DFT results

Q: What does DFT-LDA give for hexagonal close-packed Tc?
A: The D(E) averaged from about 0.2 eV below to about 0.2 eV above E$_F$ is 0.952 states/eV per atom and the average v$_F$ is 5.328 10⁵ m/s.